In5AlNP5 [Cm] by DFT-r2SCAN → formation enthalpy -0.33 eV/atom
Ni$_6$NbGe [#187] by r2SCAN+rVV10 (remark: doubtful: it includes the strain energy of another functional's geometry) → formation enthalpy -0.20 eV/atom
Bi$_2$SrO$_4$ [#166] by r2SCAN+rVV10 → formation enthalpy -1.83 eV/atom
ScYN$_2$ [#156] by r2SCAN+SOC → formation enthalpy -2.03 eV/atom
Nb$_2$TiCN$_2$ [#8] by DFT-PBEsol → formation enthalpy -1.03 eV/atom
Ag3TiF7 [R3m] by DFT-r2SCAN → formation enthalpy -2.31 eV/atom
CdHg2Zn2Te5 [R3m] by PET-MAD-S 1.6 (machine-learned potential) → formation enthalpy -0.42 eV/atom
WCo2Ni [P4/mmm] by DFT-PBEsol → formation enthalpy -0.07 eV/atom